DFT results

[PET-OMat-S+D3(BJ) (machine-learned potential)] Sn2MgBeAs4 [I-4]: incompressibility = 58 GPa
[DFT-PBEsol] GaInCs2H4 [Amm2] (remark: doubtful: two programs disagree under PBEsol): mean electronic dielectric constant ε_∞ = 6.252, long-wavelength refractive index n_∞ averaged over polarisation directions = 2.500
[DFT-r2SCAN] Cd2Si2PSbAs2 [C2], uniaxially strained by +1% along [010]: strain energy per atom = 0.509 meV atom⁻¹, σ (uniaxial, tension positive) = 0.663 GPa
[r2SCAN+D4] In2Al2PSb3 [Pmm2]: directional harmonic mean hole mass ⟨1/m_h*⟩⁻¹ = 0.315 m0
[DFT-HSE06] WTi2O6 [C2]: magnetic moment per atom = 0.22 μ_B/atom
[optB86b-vdW] In2Se [P-3m1], -1% equibiaxial strain in (11-20): density of states within about 0.2 eV of the Fermi energy = 0.300 states/eV per atom, average band velocity magnitude at E_F = 8.253 10⁵ m/s, strain energy per atom = 1.169 meV atom⁻¹, average of the two in-plane principal stresses (tension taken as positive) = -0.643 GPa
[LDA (VWN)] GaRhFeZr [F-43m], +1.5% equibiaxial strain in (001): density of states within about 0.2 eV of the Fermi energy = 0.204 states/eV per atom, average band velocity magnitude at E_F = 2.740 10⁵ m/s
[DFT-PBEsol] BiLaSr2O6 [R-3]: minimum optical phonon frequency ω_min at the Γ point (imaginary modes negative) = 95.30 cm-1, mean electronic dielectric constant ε_∞ = 4.655, long-wavelength refractive index n_∞ averaged over polarisation directions = 2.158, linear birefringence (e-ray index minus o-ray index) = -0.034